Calculations on a neutral N vacancy in Ti₄AlN₃ MAX phase (site 2a at 0 0 0, N-rich) with r²SCAN yield a unrelaxed formation energy of 3.69 eV and a change of net moment of 0.0 μB. Calculations on the Ga₂NiS₄ (0001) surface (space group P3̄m1, No. 164) (S-terminated, with Ga beneath, from the bulk band edges) with r²SCAN+rVV10 yield an electron affinity of 3.72 eV.